[r2SCAN, with a whole hole] B₉C₃N₈ (space group R3̄m), element: B, hole: whole: B K-edge energy at the first inflection point (full core hole) = 190.1 eV, B K-edge first-peak energy with a full core hole = 186.6 eV, cross-section σ at the first boron K-edge NEXAFS peak with a full 1s hole = 0.449 Mb, B K-edge XAS energy at maximum intensity, E_max (FCH) = 190.5 eV